Computed values

BaNd2O4 in Cmcm by MACE-MPA-0 (machine-learned potential) => formation energy -3.2 eV/atom
Ga2AsTe in P63/mmc by MS0 => formation energy -0.1 eV/atom
Mg3Pt3Ga2 in Immm by PET-OMat-S (machine-learned potential) => formation energy -0.7 eV/atom
W2AlInS8 in Cm by r²SCAN-L (remark: doubtful: it includes the strain energy of another functional's geometry) => formation energy -0.7 eV/atom
BaSrCdLaTe4 in Imma, Imma order with 50% unlike pairs by SevenNet-0 (machine-learned potential) => formation energy -1.4 eV/atom
BaTeWO6 in P3 by PBEsol => formation energy -2.1 eV/atom
SiGe9 in I-4m2 by MACE-MPA-0 (machine-learned potential) => formation energy 0.0 eV/atom
Sc6LuGaO in F-43m by PBEsol => formation energy -0.8 eV/atom